monoclinic hafnia (P21/c, No. 14), Ag-for-Hf substitution, N↑ − N↓ equivalent to 0 μB at q = -1 and 1 μB at q = -2 by DD-r²SCAN (remark: the host also self-traps holes; such values missed their lab check) -> emission FWHM at 0 K for hole capture in charge state -2 0.49 eV